Computed values

amorphous In-Ga-Zn oxide (In:Ga:Zn = 1:2:1), O atom (bonded to 1 In, 2 Ga and 1 Zn; 2.82 Å from the defect) at interstitial H (charge -1; as H on metal; nearest metals Zn at 1.6 Å, Zn at 1.8 Å, Zn at 2.9 Å, In at 3.3 Å and Ga at 3.5 Å) by LAK on r2SCAN geometries (remark: such values missed their lab check; a learned potential made the glass; usually not the lowest form at this charge; includes a lasting rearrangement of the glass) → quadrupole coupling C_Q of ¹⁷O 2.85 MHz
In-Ga-O in the amorphous phase (In:Ga at. ratio 1:2), O atom (bonded to 3 Ga at 1.84 to 2.10 Å), pristine, quenched model 5 by r2SCAN with semicore states (remark: such values missed their lab check; a learned potential made the glass) → quadrupole coupling C_Q of ¹⁷O 5.25 MHz
a-InGaZnO4 model prepared by cooling at 3 K/ps, O atom (bonded to 2 Ga and 1 Zn; 3.82 Å from the defect) at interstitial H (charge +1; as a hydroxyl; nearest metals Ga at 2.4 Å, Zn at 2.5 Å, In at 2.9 Å, Zn at 3.0 Å and Ga at 3.3 Å) by HSE06 on r2SCAN geometries (remark: such values missed their lab check; a learned potential made the glass) → quadrupole coupling C_Q of ¹⁷O 4.63 MHz
amorphous In-Ga-Zn oxide (In:Ga:Zn = 1:1:2), O atom (bonded to 4 Zn; 3.55 Å from the defect) at interstitial H (charge -1; as a hydroxyl; nearest metals Zn at 2.5 Å, Ga at 2.5 Å, Zn at 2.6 Å, Ga at 2.7 Å and Zn at 2.8 Å) by LAK on r2SCAN geometries (remark: such values missed their lab check; a learned potential made the glass; metals trap two of the electrons, and in HSE06 such forms are almost never as stable as charge +1; includes a lasting rearrangement of the glass) → quadrupole coupling C_Q of ¹⁷O 2.21 MHz
In-Zn-O in the amorphous phase (In:Zn at. ratio 1:2), O atom (bonded to 2 In and 2 Zn; 3.46 Å from the defect) at interstitial H (charge -1; as a hydroxyl; nearest metals In at 2.4 Å, Zn at 2.5 Å, Zn at 2.5 Å, In at 2.6 Å and Zn at 3.4 Å) by LAK on r2SCAN geometries (remark: such values missed their lab check; a learned potential made the glass; it may ionize in a larger cell; metals trap two of the electrons, and in HSE06 such forms are almost never as stable as charge +1) → quadrupole coupling C_Q of ¹⁷O 1.13 MHz
amorphous indium gallium zinc oxide with an atomic ratio of In:Ga:Zn = 3:2:1, O atom (bonded to 3 In and 1 Ga; 2.76 Å from the defect) at interstitial H (charge -1; as a hydroxyl; nearest metals Zn at 2.4 Å, Ga at 2.4 Å, Ga at 2.5 Å, Ga at 2.7 Å and In at 2.9 Å) by LAK on r2SCAN geometries (remark: such values missed their lab check; a learned potential made the glass; metals trap two of the electrons, and in HSE06 such forms are almost never as stable as charge +1; includes a lasting rearrangement of the glass) → quadrupole coupling C_Q of ¹⁷O 2.29 MHz
amorphous indium gallium zinc oxide with an atomic ratio of In:Ga:Zn = 1:4:1, O atom (bonded to 3 Ga at 1.85 to 1.88 Å), pristine, quenched model 4 by LAK on r2SCAN geometries (remark: such values missed their lab check; a learned potential made the glass) → quadrupole coupling C_Q of ¹⁷O 5.49 MHz
In-Zn-O in the amorphous phase (In:Zn at. ratio 1:1), O atom (bonded to 3 In; 3.19 Å from the defect) at interstitial H (charge -1; as a hydroxyl; nearest metals Zn at 2.3 Å, Zn at 2.5 Å, In at 2.8 Å, Zn at 3.3 Å and In at 3.3 Å) by HSE06 on r2SCAN geometries (remark: such values missed their lab check; a learned potential made the glass; it may ionize in a larger cell; metals trap two of the electrons, and in HSE06 such forms are almost never as stable as charge +1) → quadrupole coupling C_Q of ¹⁷O 5.61 MHz
In-Ga-O in the amorphous phase (In:Ga at. ratio 1:5), O atom (bonded to 3 Ga at 1.83 to 2.02 Å), pristine, quenched model 8 by r2SCAN with semicore states (remark: such values missed their lab check; a learned potential made the glass) → quadrupole coupling C_Q of ¹⁷O 5.30 MHz
amorphous indium gallium zinc oxide with an atomic ratio of In:Ga:Zn = 2:3:1, O atom (bonded to 1 In, 1 Ga and 1 Zn; 3.57 Å from the defect) at an O vacancy holding one H (charge +1; as H on metal; the missing O was bonded to 1 In, 2 Ga and 1 Zn; nearest metals Ga at 1.8 Å, Zn at 2.2 Å, In at 2.4 Å, Ga at 3.1 Å and Zn at 3.5 Å) by HSE06 on r2SCAN geometries (remark: such values missed their lab check; a learned potential made the glass; includes a lasting rearrangement of the glass) → quadrupole coupling C_Q of ¹⁷O 4.17 MHz
In-Ga-O in the amorphous phase (In:Ga at. ratio 3:1), O atom (bonded to 4 In; 2.42 Å from the defect) at an O vacancy (charge +2; the missing O was bonded to 4 In; nearest metals In at 2.2 Å, In at 2.4 Å, In at 2.7 Å, In at 2.7 Å and In at 3.3 Å) by LAK on r2SCAN geometries (remark: such values missed their lab check; a learned potential made the glass; includes a lasting rearrangement of the glass) → quadrupole coupling C_Q of ¹⁷O -1.80 MHz
In-Zn-O in the amorphous phase (In:Zn at. ratio 1:5), O atom (bonded to 1 In and 3 Zn; to 1 In and 4 Zn without the defect; 2.31 Å from the defect) at an O vacancy (charge +2; the missing O was bonded to 4 Zn; nearest metals Zn at 2.0 Å, Zn at 2.1 Å, Zn at 2.3 Å, Zn at 2.5 Å and Zn at 3.3 Å) by DFT-r2SCAN (remark: such values missed their lab check; a learned potential made the glass; includes a lasting rearrangement of the glass) → quadrupole coupling C_Q of ¹⁷O -2.09 MHz, field-gradient asymmetry η 0.70
amorphous Ga2O3 (a-Ga2O3), O atom (of a hydroxyl; neighbours Ga at 1.86 Å (which has 4 O), Ga at 1.97 Å (5 O); H at 0.968 Å; 0.97 Å from the defect) at interstitial H (charge -1; as a hydroxyl; nearest metals Ga at 2.4 Å, Ga at 2.4 Å, Ga at 2.9 Å, Ga at 3.3 Å and Ga at 3.4 Å) by DFT-r2SCAN (remark: such values missed their lab check; a learned potential made the glass; metals trap two of the electrons; includes a lasting rearrangement of the glass) → quadrupole coupling C_Q of ¹⁷O 7.33 MHz, field-gradient asymmetry η 0.76
amorphous In-Ga-Zn oxide (In:Ga:Zn = 5:1:3), O atom (bonded to 3 In and 1 Zn; 3.85 Å from the defect) at interstitial H (charge +1; as a hydroxyl; nearest metals Zn at 2.4 Å, Zn at 2.5 Å, Zn at 2.5 Å, In at 2.6 Å and In at 2.7 Å) by LAK on r2SCAN geometries (remark: such values missed their lab check; a learned potential made the glass; the structure isn't a minimum in HSE06; includes a lasting rearrangement of the glass) → quadrupole coupling C_Q of ¹⁷O -2.55 MHz
Ga-Zn-O in the amorphous phase (Ga:Zn at. ratio 2:1), O atom (bonded to 2 Ga and 1 Zn at 1.80 to 1.97 Å), pristine, quenched model 7 by LAK on r2SCAN geometries (remark: such values missed their lab check; a learned potential made the glass) → quadrupole coupling C_Q of ¹⁷O 4.52 MHz
In-Ga-O in the amorphous phase (In:Ga at. ratio 2:1), O atom (bonded to 3 In and 1 Ga; 3.09 Å from the defect) (the higher in coupling of 2 such) at an O vacancy holding one H (charge +1; as H on metal; the missing O was bonded to 2 In and 1 Ga; nearest metals Ga at 1.9 Å, In at 2.1 Å, In at 2.7 Å, In at 3.3 Å and In at 3.5 Å) by DFT-r2SCAN (remark: such values missed their lab check; a learned potential made the glass) → quadrupole coupling C_Q of ¹⁷O 2.61 MHz, field-gradient asymmetry η 0.67
In-Zn-O in the amorphous phase (In:Zn at. ratio 2:1), O atom (bonded to 2 In and 1 Zn; 3.71 Å from the defect) at an O vacancy (charge 0; the missing O was bonded to 1 In and 3 Zn; nearest metals Zn at 1.9 Å, In at 2.2 Å, Zn at 2.3 Å, Zn at 2.3 Å and In at 3.3 Å) by DFT-r2SCAN (remark: such values missed their lab check; a learned potential made the glass; includes a lasting rearrangement of the glass) → quadrupole coupling C_Q of ¹⁷O 4.40 MHz, field-gradient asymmetry η 0.70
amorphous indium gallium zinc oxide with an atomic ratio of In:Ga:Zn = 3:1:1, O atom (neighbours Ga at 1.82 Å (which has 4 O), Zn at 2.04 Å (4 O), In at 2.20 Å (6 O), In at 2.64 Å (5 O); 2.39 Å from the defect) at interstitial H (charge -1; as H on metal; nearest metals Zn at 1.9 Å, In at 1.9 Å, In at 2.1 Å, In at 3.1 Å and In at 3.2 Å) by LAK on r2SCAN geometries (remark: such values missed their lab check; a learned potential made the glass; usually not the lowest form at this charge; includes a lasting rearrangement of the glass; the sign means little, as η is near 1) → quadrupole coupling C_Q of ¹⁷O 1.76 MHz, field-gradient asymmetry η 0.99
amorphous indium gallium zinc oxide with an atomic ratio of In:Ga:Zn = 4:1:1, O atom (bonded to 1 In, 1 Ga and 1 Zn; 3.32 Å from the defect) at an O vacancy holding one H (charge +1; as H on metal; the missing O was bonded to 2 In and 1 Ga; nearest metals Ga at 1.7 Å, In at 2.4 Å, In at 2.6 Å, In at 3.3 Å and In at 3.6 Å) by DFT-r2SCAN (remark: such values missed their lab check; a learned potential made the glass) → quadrupole coupling C_Q of ¹⁷O 4.95 MHz, field-gradient asymmetry η 0.38
amorphous In-Ga-Zn oxide (In:Ga:Zn = 2:1:2), O atom (bonded to 2 In, 1 Ga and 1 Zn; 3.06 Å from the defect) at an O vacancy holding one H (charge +1; as H on metal; the missing O was bonded to 1 In and 3 Zn; nearest metals Zn at 1.9 Å, Zn at 2.3 Å, Zn at 2.5 Å, In at 2.8 Å and Zn at 3.8 Å) by HSE06 on r2SCAN geometries (remark: such values missed their lab check; a learned potential made the glass) → quadrupole coupling C_Q of ¹⁷O -2.15 MHz
amorphous In-Ga-Zn oxide (In:Ga:Zn = 1:3:6), O atom (neighbours Zn at 1.88 Å (which has 3 O), Ga at 1.94 Å (4 O), Zn at 2.04 Å (4 O), Zn at 2.22 Å (4 O); 2.75 Å from the defect) at an O vacancy (charge +2; the missing O was bonded to 4 Zn; nearest metals Zn at 2.1 Å, Zn at 2.6 Å, Zn at 2.8 Å, Zn at 2.9 Å and Ga at 3.5 Å) by DFT-r2SCAN (remark: such values missed their lab check; a learned potential made the glass) → quadrupole coupling C_Q of ¹⁷O 1.81 MHz, field-gradient asymmetry η 0.81
In-Zn-O in the amorphous phase (In:Zn at. ratio 5:1), O atom (of a hydroxyl; neighbours Zn at 1.97 Å (which has 5 O), In at 2.18 Å (5 O); H at 0.974 Å; 0.97 Å from the defect) at interstitial H (charge -1; as a hydroxyl; nearest metals Zn at 2.5 Å, In at 2.6 Å, In at 2.6 Å, In at 2.7 Å and In at 3.1 Å) by LAK on r2SCAN geometries (remark: such values missed their lab check; a learned potential made the glass; it may ionize in a larger cell; metals trap two of the electrons, and in HSE06 such forms are almost never as stable as charge +1; includes a lasting rearrangement of the glass; the sign means little, as η is near 1) → quadrupole coupling C_Q of ¹⁷O 5.81 MHz, field-gradient asymmetry η 0.98
In-Ga-O in the amorphous phase (In:Ga at. ratio 1:1), O atom (bonded to 2 In and 1 Ga at 1.91 to 2.12 Å) (the lower in coupling of 2 such), pristine, quenched model 8 by r2SCAN with semicore states (remark: such values missed their lab check; a learned potential made the glass) → quadrupole coupling C_Q of ¹⁷O 3.80 MHz
amorphous indium gallium zinc oxide with an atomic ratio of In:Ga:Zn = 5:1:6, O atom (bonded to 4 In; 2.95 Å from the defect) at interstitial H (charge +1; as a hydroxyl; nearest metals In at 2.6 Å, In at 2.7 Å, In at 2.7 Å, Zn at 2.9 Å and Ga at 2.9 Å) by HSE06 on r2SCAN geometries (remark: such values missed their lab check; a learned potential made the glass; includes a lasting rearrangement of the glass) → quadrupole coupling C_Q of ¹⁷O 3.77 MHz
amorphous indium gallium zinc oxide with an atomic ratio of In:Ga:Zn = 10:1:1, O atom (bonded to 4 In at 2.14 to 2.43 Å), pristine, quenched model 6 by r2SCAN with semicore states (remark: such values missed their lab check; a learned potential made the glass; the sign means little, as η is near 1) → quadrupole coupling C_Q of ¹⁷O -3.06 MHz
amorphous Ga-Zn oxide (Ga:Zn = 1:1), O atom (bonded to 2 Ga; 2.80 Å from the defect) at an O vacancy with one H 2.2 Å away (charge -1; as H on metal; the missing O was bonded to 1 Ga and 3 Zn; the metals nearest to the vacant site are Ga at 1.5 Å, Zn at 1.7 Å, Zn at 1.8 Å, Zn at 2.0 Å and Ga at 3.3 Å) by HSE06 on r2SCAN geometries (remark: such values missed their lab check; a learned potential made the glass; metals trap two of the electrons; the sign means little, as η is near 1) → quadrupole coupling C_Q of ¹⁷O 4.39 MHz
Ga-Zn-O in the amorphous phase (Ga:Zn at. ratio 1:5), O atom (bonded to 4 Zn; 2.93 Å from the defect) at an O vacancy (charge 0; the missing O was bonded to 4 Zn; nearest metals Zn at 1.3 Å, Zn at 1.7 Å, Zn at 1.8 Å, Zn at 2.9 Å and Zn at 3.5 Å) by LAK on r2SCAN geometries (remark: such values missed their lab check; a learned potential made the glass) → quadrupole coupling C_Q of ¹⁷O 1.02 MHz
amorphous indium gallium zinc oxide with an atomic ratio of In:Ga:Zn = 2:1:3, O atom (bonded to 1 In and 2 Ga; 3.97 Å from the defect) at interstitial H (charge -1; as a hydroxyl; nearest metals Zn at 2.3 Å, Zn at 2.3 Å, Zn at 2.5 Å, Zn at 2.6 Å and Zn at 2.8 Å) by DFT-r2SCAN (remark: such values missed their lab check; a learned potential made the glass; metals trap two of the electrons, and in HSE06 such forms are almost never as stable as charge +1; includes a lasting rearrangement of the glass) → quadrupole coupling C_Q of ¹⁷O 4.33 MHz, field-gradient asymmetry η 0.22
amorphous In-Ga-Zn oxide (In:Ga:Zn = 1:3:2), O atom (bonded to 1 In, 1 Ga and 2 Zn; 3.72 Å from the defect) at interstitial H (charge -1; as a hydroxyl; nearest metals Zn at 2.6 Å, Zn at 2.7 Å, Ga at 2.7 Å, In at 2.8 Å and Ga at 2.9 Å) by LAK on r2SCAN geometries (remark: such values missed their lab check; a learned potential made the glass; metals trap two of the electrons, and in HSE06 such forms are almost never as stable as charge +1) → quadrupole coupling C_Q of ¹⁷O 4.10 MHz
amorphous In-Zn oxide (In:Zn = 1:3), O atom (bonded to 2 In and 2 Zn; 2.82 Å from the defect) at an O vacancy with one H 3.4 Å away (charge -1; as H on metal; the missing O was bonded to 3 In and 1 Zn; the metals nearest to the vacant site are In at 1.7 Å, Zn at 2.0 Å, Zn at 2.2 Å, Zn at 2.7 Å and Zn at 3.0 Å) by HSE06 on r2SCAN geometries (remark: such values missed their lab check; a learned potential made the glass; it may ionize in a larger cell; metals trap two of the electrons, and in HSE06 such forms are almost never as stable as charge +1) → quadrupole coupling C_Q of ¹⁷O 1.98 MHz